{"compound": "oxygen vacancy with 2 incorporated hydrogen atoms near the interface of amorphous Al2O3 on amorphous InGaZnO4", "system": "distance from interface 2 into the amorphous Al2O3: 5.1 Å", "method": "HSE06", "remark": "one site in one model; includes a wider rearrangement of the stack; a lower structure may be missing; not checked against measurements", "E_bind(2 H) referenced to free atoms, positive for binding, q = +2 for both initial and final states [eV]": 4.91}
{"compound": "oxygen vacancy with 2 incorporated hydrogen atoms near the interface of amorphous Al2O3 on amorphous InGaZn4O7", "system": "distance from interface 2 into the amorphous InGaZn4O7: 0.2 Å", "method": "HISS", "remark": "one site in one model; includes a wider rearrangement of the stack; not checked against measurements", "E_bind(2 H) referenced to free atoms, positive for binding, q = +1 for both initial and final states [eV]": 4.81, "E_bind(2 H) referenced to free atoms, positive for binding, q = 0 for both initial and final states [eV]": 4.66, "Eb relative to 2 free H atoms (positive if bound), EF at the CBM of a-InGaZn4O7 [eV]": 4.92}
{"compound": "oxygen vacancy with 2 incorporated hydrogen atoms near the interface of amorphous HfO2 on amorphous InGa3Zn2O8", "system": "distance from interface 1 into the amorphous HfO2: 1.0 Å", "method": "HSE06", "remark": "one site in one model; not checked against measurements", "E_bind(2 H) referenced to free atoms, positive for binding, q = 0 for both initial and final states [eV]": 6.24}
{"compound": "O vacancy with 2 added H near the a-SiO2/a-InGaZnO4 interface (model 2)", "system": "distance from interface 1 into the amorphous SiO2: 0.4 Å", "method": "r²SCAN", "remark": "one site in one model; includes a wider rearrangement of the stack; not checked against measurements", "E_bind(2 H) referenced to free atoms, positive for binding, q = +2 for both initial and final states [eV]": 7.24, "E_bind(2 H) referenced to free atoms, positive for binding, q = 0 for both initial and final states [eV]": 4.61, "EB (positive = exothermic binding) from 2 atomic H, midgap EF in a-InGaZnO4 [eV]": 7.22, "Eb relative to 2 free H atoms (positive if bound), EF at the CBM of a-InGaZnO4 [eV]": 5.71}
{"compound": "oxygen vacancy with 2 incorporated hydrogen atoms near the interface of amorphous HfO2 on amorphous InGaZn4O7", "system": "distance from interface 1 into the amorphous InGaZn4O7: 0.6 Å", "method": "HISS", "remark": "one site in one model; a nearby site is lower; a lower state of another sort isn't counted; includes a wider rearrangement of the stack; a lower structure may be missing; not checked against measurements", "E_bind(2 H) referenced to free atoms, positive for binding, q = +2 for both initial and final states [eV]": 5.30, "Eb relative to 2 free H atoms (positive if bound), EF at the CBM of a-InGaZn4O7 [eV]": 5.30}